DFT results

Formula	Case	Method	Remark	Mean nearest-neighbor cation–anion distance in cation layer 1 from the surface (two-face average) [angstrom]	Mean nearest-neighbor cation–anion distance in cation layer 2 from the surface (two-face average) [angstrom]	Mean nearest-neighbor cation–anion distance in cation layer 3 from the surface (two-face average) [angstrom]
isolated slab with 5 metal-atom layers built from bulk antipolar Pbca ZrO<sub>2</sub> in the (211) orientation	Miller indices referred to a 10.1 × 5.3 × 5.1 Å cell, under -3% biaxial strain, clean surfaces	r2SCAN+rVV10	not checked against measurements	2.107	2.134	2.126